Crystal & Symmetry & System & Functional & Result \\
\hline
Ta$_2$NbN$_3$ & P$\bar{6}$2m & -1.5% biaxial strain in the (0001) plane, other dimensions held & GGA-PBE & average nearest-neighbor distance 2.212 Å; minimum distance from Ta to its nearest neighbors 2.209 Å; maximum first-shell Ta–neighbour separation r$_{max}$ 2.218 Å \\
Hf$_2$Zr$_2$SnS$_{10}$ & P$\bar{3}$m1 & +1.5% biaxial strain in the (0001) plane, other dimensions held & PBE+D3(BJ) & average nearest-neighbor distance 2.567 Å; minimum distance from Hf to its nearest neighbors 2.559 Å; maximum first-shell Hf–neighbour separation r$_{max}$ 2.559 Å \\
Fe$_5$Ni & Cmmm & +1.5% biaxial strain in the (001) plane, other dimensions held & GGA-PBE & average nearest-neighbor distance 2.495 Å; minimum distance from Ni to its nearest neighbors 2.500 Å; maximum first-shell Ni–neighbour separation r$_{max}$ 2.519 Å \\
HfTi2NbN4 & P2/m & +0.75% shear strain between [100] and [010] & GGA-PBE & average nearest-neighbor distance 2.163 Å; minimum distance from Hf to its nearest neighbors 2.212 Å; maximum first-shell Hf–neighbour separation r$_{max}$ 2.219 Å \\